DFT results

According to DFT-r2SCAN, wurtzite AlN co-doped with Zn (16.7% of cation sites) and Si (16.7% of cation sites) ((0001) film at -1% biaxial strain, one quasi-random Al32Zn8Si8N48 cell) (remark: not checked against measurements) has a static permittivity perpendicular to c (at fixed strain) of 8.35 and a static permittivity along c (at fixed strain) of 9.58.

According to r2SCAN+rVV10, CO on hydroxylated bixbyite In2O3(111) with 3.4 bridging OH per nm² (coverage 0.56 per nm², intact) (remark: at best metastable, as a reacted form is lower in r2SCAN+rVV10; a bond of the surface opens) has a shortest bond from adsorbate O to surface In of 2.38 Å, a shortest bond from adsorbate C to surface In of 2.21 Å, a shortest bond from adsorbate C to surface O of 1.31 Å and a largest change in C-O bond length on adsorption of 0.113 Å.

At the HSE06 on r2SCAN geometries level, a Zn atom (bonded to 4 O; 2.25 Å from the defect) at an O vacancy (charge +2; the missing O was bonded to 3 In and 1 Zn; nearest metals In at 2.1 Å, Zn at 2.2 Å, In at 2.4 Å, In at 2.9 Å and Ga at 3.0 Å) in amorphous InGaZnO4 (a-InGaZnO4) (remark: such values missed their lab check; a learned potential made the glass) shows a quadrupole coupling C_Q of ⁶⁷Zn of 24.5 MHz.

At the HSE06 ΔSCF on r2SCAN+rVV10 geometries level, a surface O atom (bonded to Si, and to Si of the adsorbate; 0.4 Å below the adsorbate-free surface's top heavy atom) beside the adsorbed product of the step Si-O-H* + HfCl4 → Si-O-HfCl3* + HCl (earlier: SiCl4 binds at O-H and loses Cl as HCl, then H2O replaces the grafted group's Cl with OH, releasing HCl (three times)) on α-cristobalite SiO2(101) with 4.9 Q³ silanols/nm² (coverage 0.61 per nm²) (remark: its lab check passed, but had no case like this; the product may have lower forms) shows a core-level O 1s binding energy (from the vacuum level of the adsorbate-free surface, calibrated to one measured line) of 537.80 eV and a core-level O 1s binding-energy shift (relative to the substrate's own line) of -0.15 eV.

According to a collision-limit estimate on ωB97M(2)//PBE0-D3(BJ), the gas-phase reaction Ti(NMe2)3(OCH2CF3) → Ti(NMe2)3 + OCH2CF3 (remark: not checked against measurements) has a log10 of an upper bound on the high-pressure rate constant in s⁻¹ (200 °C) of -31.8, a log10 of an upper bound on the high-pressure rate constant in s⁻¹ (300 °C) of -22.7 and a log10 of an upper bound on the high-pressure rate constant in s⁻¹ (400 °C) of -16.3.

According to DFT-HSE06, a pair made of a lattice vacancy and interstitial H in C (Fd-3m) (charge 0, spin 3/2, about C3v symmetry, nucleus: C with 4 C at 1.49 to 1.55 Å, 1.49 Å from the atom with the most spin, mean of 3 alike) (remark: a state with opposed spins is lower; not HSE06's ground state) has an isotropic ¹³C hyperfine coupling a of -7.40 MHz, an axial ¹³C hyperfine coupling b (A∥ = a + 2b) of 1.00 MHz, a net spin on the atom (in its Voronoi cell) of 0.005 electrons, a net s spin on the atom (in its PAW sphere) of -0.003 electrons and a net p spin on the atom (in its PAW sphere) of -0.008 electrons.

At the ωB97M-V//ωB97X-D3(BJ) level, gaseous CoOI (name: iodooxocobalt) (remark: not checked against measurements; probably a little low, as the bonds to iodine come out too short) shows a vertical electron affinity of 2.96 eV and an anion vertical detachment energy of 3.09 eV.

According to PBE0-D3(BJ) on r2SCAN+rVV10 geometries, the reaction Zr-O + H2O → Zr-OH + H-O of one molecule with one Zr-O bond in non-crystalline Zr2Al2O7 (at one 2.06 Å bond picked as typical, with the attacked Zr bonded to 8 O, and the leaving O to 3 Zr at angles of 111° and 121° to the bond) (remark: a learned potential made the glass; the highest of 2 saddles; the attacked bond doesn't fully break; a higher saddle may lie on the way) has a calculated gap of the cell at Γ (at the transition state) of 5.78 eV.